Computed values

Ca2In2O5 (space group Ima2) by r²SCAN → electron mass (along a) 0.35 m_e, electron mass (along c) 0.35 m_e, electron mass (along b) 0.40 m_e
RbCrCl3 (space group P-1) by r²SCAN+U+rVV10 → electron mass (at 18° from b) 5.9 m_e, electron mass (at 24° from [11−1]) 10 m_e
CaNiFeO(PO4)2 (space group Pnma) by r²SCAN+U → electron mass (along c) 2.1 m_e, electron mass (along b) 3.0 m_e, electron mass (along a) 26 m_e
silver(I) iodate (AgIO3) (space group Pbca) by r²SCAN+rVV10 → electron mass (along c) 0.76 m_e, electron mass (along a) 1.1 m_e, electron mass (along b) 1.9 m_e
Li8As2Po (space group Immm) by r²SCAN → electron mass (along b) 0.30 m_e, electron mass (along a) 0.41 m_e, electron mass (along c) 0.49 m_e
In3VO7 (space group Cmcm) by r²SCAN → electron mass (along c) 0.82 m_e, electron mass (along a) 1.9 m_e, electron mass (along b) 3.6 m_e
CsMn(SCN)3 (space group P21/c) by r²SCAN → electron mass (along a) 9.1 m_e
SrCd2Br6 (space group C2/m) by r²SCAN+rVV10 → electron mass (along b) 0.36 m_e, electron mass (at 15° from the normal to the bc plane) 0.37 m_e, electron mass (at 15° from c) 0.52 m_e
RbFePaO5 (space group C2/c) by r²SCAN+U → electron mass (at 14° from a) 0.81 m_e, electron mass (along b) 0.85 m_e, electron mass (at 14° from the normal to the ab plane) 1.8 m_e
InSe3 (space group P1) by r²SCAN+rVV10 → electron mass (at 5° from the normal to the ab plane) 0.36 m_e, electron mass (at 26° from a) 0.49 m_e, electron mass (at 4° from [1−10]) 0.64 m_e
K4BaF6 (space group R-3c) by r²SCAN → electron mass (in the ab plane) 0.57 m_e, electron mass (along c) 0.62 m_e
2-manganese tetraphosphide (space group P-1) by r²SCAN → electron mass (at 2° from [110]) 0.64 m_e, electron mass (at 18° from [1−1−1]) 1.6 m_e, electron mass (at 8° from [1−11]) 2.7 m_e
Ti2NbO6 (space group P-31m) by r²SCAN+U → electron mass (in the ab plane) 1.4 m_e, electron mass (along c) 1.2 m_e
La4Cu3MoO12 (space group P21/m) by r²SCAN → electron mass (normal to the ab plane) 2.8 m_e, electron mass (along a) 5.2 m_e
GaAl2As3 (space group Cc) by r²SCAN → electron mass (along b) 0.34 m_e, electron mass (at 19° from the normal to the bc plane) 0.34 m_e, electron mass (at 19° from c) 0.39 m_e
FeOF (space group P21/c) by r²SCAN+U → electron mass (along [101]) 13 m_e, electron mass (at 8° from [10−1]) 21 m_e
La4PtBr5 (space group P-1) by r²SCAN+rVV10 → electron mass (at 5° from a) 0.42 m_e, electron mass (at 4° from the normal to the ab plane) 2.6 m_e, electron mass (at 7° from b) 7.0 m_e
C14H22O4 (space group P21) by r²SCAN+rVV10 → electron mass (along a) 0.88 m_e, electron mass (along b) 3.9 m_e, electron mass (normal to the ab plane) 39 m_e
ScAlIrO6 (space group P-31c) by r²SCAN → electron mass (in the ab plane) 8.0 m_e, electron mass (along c) 7.3 m_e
ordered Sr0.25Ca0.75S (space group P4/mmm) by r²SCAN → electron mass (in the ab plane) 0.43 m_e, electron mass (along c) 0.44 m_e
AgNiCl4 (space group P2/m) by r²SCAN+U+rVV10 → electron mass (along b) 1.1 m_e, electron mass (along c) 1.8 m_e, electron mass (normal to the bc plane) 22 m_e
LiUSiO5 (space group C2/c) by r²SCAN+U → electron mass (along c) 1.4 m_e
Tl4Sc3USe8 (space group R-3m) by r²SCAN+rVV10 → electron mass (in the ab plane) 0.98 m_e, electron mass (along c) 0.55 m_e
Rb2SiSeS2 (space group C2/m) by r²SCAN+rVV10 → electron mass (at 20° from [101]) 0.66 m_e, electron mass (along b) 0.82 m_e, electron mass (at 2° from [10−1]) 2.4 m_e
Na2WF7 (space group C2/c) by r²SCAN+U → electron mass (along b) 22 m_e
Pr4N2Se3 (space group C2/c) by r²SCAN → electron mass (at 26° from [101]) 0.58 m_e, electron mass (at 11° from [10−1]) 0.73 m_e, electron mass (along b) 2.7 m_e
Be2PN3 (space group Cmc21) by r²SCAN → electron mass (along c) 0.42 m_e, electron mass (along a) 0.60 m_e, electron mass (along b) 0.83 m_e
C2H3F2NO (space group P21/c) by r²SCAN+rVV10 → electron mass (along a) 1.2 m_e, electron mass (normal to the ab plane) 2.5 m_e, electron mass (along b) 2.9 m_e
LiMnO4·3H2O (space group P63mc) by r²SCAN+rVV10 → electron mass (in the ab plane) 15 m_e, electron mass (along c) 17 m_e
NaPb2MnF11 (space group C2/m) by r²SCAN+U → electron mass (along c) 0.55 m_e, electron mass (along b) 0.65 m_e, electron mass (normal to the bc plane) 0.90 m_e
SrCu(CO3)2 (space group P-1) by r²SCAN → electron mass (at 2° from a) 7.0 m_e
Cu2FeI4 (space group I-42m) by r²SCAN+U+rVV10 → electron mass (in the ab plane) 20 m_e, electron mass (along c) 6.7 m_e